Calculations on V₂MoO₈ (Cmm2, #35) (-2% uniaxial strain along [001]) with DFT (r2SCAN) yield an energy relative to the unstrained cell of 0.753 meV/atom and a uniaxial stress, positive in tension of -0.996 GPa.

With r2SCAN+rVV10, we obtain for In₂CdF₄ (I4/mmm, #139) (+3.6% biaxial strain in the (001) plane, other dimensions held) an energy relative to the unstrained cell of 16.10 meV/atom and a mean in-plane stress, positive in tension of 4.086 GPa.

With PET-OMat-S (machine-learned potential), we obtain for Ca₅NbO₆ (C2/m, #12) (-1.2% uniaxial strain along [100]) an energy relative to the unstrained cell of 1.093 meV/atom and a uniaxial stress, positive in tension of -2.145 GPa.

With r2SCAN+D3(BJ), we obtain for vacancy-ordered double perovskite rubidium hexachlorostannate (Fm-3m, #225) (-2% uniaxial strain along [001]) an energy relative to the unstrained cell of 0.591 meV/atom and a uniaxial stress, positive in tension of -0.317 GPa.

With DFT (r2SCAN), we obtain for ordered In₀.₈Ga₀.₂As₀.₈Sb₀.₂ (I-4m2, #119) (+0.75% biaxial strain in the (001) plane) an energy relative to the unstrained cell of 0.773 meV/atom and a mean in-plane stress, positive in tension of 0.578 GPa.

With DFT (r2SCAN), we obtain for half-Heusler ScRhTe (+0.75% biaxial strain in the (001) plane) an energy relative to the unstrained cell of 1.370 meV/atom and a mean in-plane stress, positive in tension of 1.410 GPa.

Calculations on Si2GeSn (R3m) (+0.8% biaxial strain in the (0001) plane) with GFN1-xTB (tight binding) yield an energy relative to the unstrained cell of 1.257 meV/atom and a mean in-plane stress, positive in tension of 1.072 GPa.

With DFT (LDA), we obtain for zinc-blende beryllium selenide (+3% biaxial strain in the (001) plane, other dimensions held) an energy relative to the unstrained cell of 16.36 meV/atom and a mean in-plane stress, positive in tension of 5.177 GPa.

Calculations on ordered Hf₀.₈Ti₀.₂S₁.₂Se₀.₈ (P3m1, #156) (+1% uniaxial strain along [1-100]) with rVV10 yield an energy relative to the unstrained cell of 0.794 meV/atom and a uniaxial stress, positive in tension of 1.183 GPa.

With rMS-RPBEl, we obtain for RuIn₃ (P4₂/mnm, #136) (+2.4% uniaxial strain along [110], other dimensions held) an energy relative to the unstrained cell of 5.946 meV/atom and a uniaxial stress, positive in tension of 3.674 GPa.

With DFT (r2SCAN), we obtain for CrNb₂CN₂ (Immm, #71) (+1.5% biaxial strain in the (010) plane) (remark: doubtful) an energy relative to the unstrained cell of 7.964 meV/atom.

With SevenNet-l3i5 (machine-learned potential), we obtain for thortveitite (scandium disilicate) (+2.4% biaxial strain in the (001) plane) an energy relative to the unstrained cell of 9.297 meV/atom and a mean in-plane stress, positive in tension of 5.151 GPa.

With PET-OMat-S (machine-learned potential), we obtain for ordered AlAs₀.₂Sb₀.₈ (R3m, #160) (+2% uniaxial strain along [1-100]) an energy relative to the unstrained cell of 2.742 meV/atom and a uniaxial stress, positive in tension of 1.520 GPa.

Calculations on AlBN₂ (P-4m2, #115) (+0.75% biaxial strain in the (110) plane) with TM yield an energy relative to the unstrained cell of 1.178 meV/atom and a mean in-plane stress, positive in tension of 3.316 GPa.

With PET-OMAD-S+D3(BJ) (machine-learned potential), we obtain for CdI2-type silicon disulfide (P-3m1, #164) (+1% uniaxial strain along [11-20]) an energy relative to the unstrained cell of 0.989 meV/atom and a uniaxial stress, positive in tension of 1.900 GPa.

Calculations on Ag6AsPS8 (Pm) (-1.6% uniaxial strain along [100]) with DFT-PBEsol yield an energy relative to the unstrained cell of 0.823 meV/atom and a uniaxial stress, positive in tension of -0.634 GPa.

Calculations on CsK₂InCl₆ (R3, #146) (-2% biaxial strain in the (0001) plane) with DFT-PBEsol yield an energy relative to the unstrained cell of 2.064 meV/atom and a mean in-plane stress, positive in tension of -0.487 GPa.

With GFN1-xTB (tight binding), we obtain for wurtzite InN (P63mc) (+4.5% shear strain between [1-100] and [0001]) an energy relative to the unstrained cell of 2.527 meV/atom and a shear stress of 1.031 GPa.

With DFT (r2SCAN), we obtain for Cd3ZnTe4 (Amm2) (+3% uniaxial strain along [100]) an energy relative to the unstrained cell of 3.914 meV/atom and a uniaxial stress, positive in tension of 1.238 GPa.

Calculations on Ta₄N₃ (I4/mmm, #139) (+2.4% uniaxial strain along [001]) with PET-OMat-S (machine-learned potential) yield an energy relative to the unstrained cell of 10.22 meV/atom and a uniaxial stress, positive in tension of 11.06 GPa.

Calculations on Cu₂CdHfSe₂Te₂ (Fmm2, #42) (+1% biaxial strain in the (001) plane) with DFT (LDA) yield an energy relative to the unstrained cell of 0.895 meV/atom and a mean in-plane stress, positive in tension of 0.586 GPa.

Calculations on ScGa2AlN4 (P3m1) (-1.5% biaxial strain in the (0001) plane) with PET-OMat-S (machine-learned potential) yield an energy relative to the unstrained cell of 6.125 meV/atom and a mean in-plane stress, positive in tension of -5.536 GPa.

With PET-OMAD-S (machine-learned potential), we obtain for Ti₃Ir₂Pt (P4/mmm, #123) (+2.4% biaxial strain in the (001) plane, other dimensions held) an energy relative to the unstrained cell of 23.21 meV/atom and a mean in-plane stress, positive in tension of 9.958 GPa.

With MS2, we obtain for zinc telluride (+1.5% biaxial strain in the (111) plane) an energy relative to the unstrained cell of 3.854 meV/atom and a mean in-plane stress, positive in tension of 1.521 GPa.

With MACE-MPA-0 (machine-learned potential), we obtain for Ti₂W₃ (R-3m, #166) (+3% biaxial strain in the (0001) plane) an energy relative to the unstrained cell of 27.87 meV/atom and a mean in-plane stress, positive in tension of 9.169 GPa.

Calculations on greenockite (cadmium(II) sulfide) (-1% uniaxial strain along [0001]) with SCAN yield an energy relative to the unstrained cell of 0.545 meV/atom and a uniaxial stress, positive in tension of -0.656 GPa.

With DFT-PBEsol, we obtain for Li₃BrICl (Cc, #9) (+1.5% biaxial strain in the (100) plane, other dimensions held) an energy relative to the unstrained cell of 1.610 meV/atom and a mean in-plane stress, positive in tension of 0.664 GPa.

Calculations on chalcopyrite magnesium silicon arsenide (-2% biaxial strain in the (110) plane) with DFT-PBEsol yield an energy relative to the unstrained cell of 5.390 meV/atom and a mean in-plane stress, positive in tension of -1.778 GPa.

Calculations on ScAl₂N₃ (I-4m2, #119) (-2.25% uniaxial strain along [100]) with GAM yield an energy relative to the unstrained cell of 4.803 meV/atom and a uniaxial stress, positive in tension of -5.957 GPa.

With PET-OMat-S (machine-learned potential), we obtain for PtCoO₂ delafossite (+3% biaxial strain in the (10-10) plane, other dimensions held) an energy relative to the unstrained cell of 30.27 meV/atom and a mean in-plane stress, positive in tension of 14.37 GPa.

With rev-vdW-DF2, we obtain for NaLiAg₂HfS₄ (P-42m, #111) (-1% biaxial strain in the (001) plane) an energy relative to the unstrained cell of 0.962 meV/atom and a mean in-plane stress, positive in tension of -0.725 GPa.

Calculations on Ag₂CdSiSe₄ (I-42m, #121) (+1% uniaxial strain along [001]) with SevenNet-l3i5+D3(BJ) (machine-learned potential) yield an energy relative to the unstrained cell of 0.189 meV/atom and a uniaxial stress, positive in tension of 0.247 GPa.